[r2SCAN+rVV10] V3CrMn [Cmcm], (001) surface, 4.0 Å film: surface energy = 3.47 J/m²
[r2SCAN] tetragonal MgPtIn₄ [I4/mcm, no. 140], (1 0 0) surface plane, 10.3 Å thick film (remark: doubtful: it includes the strain energy of another functional's geometry): surface energy = 0.68 J/m²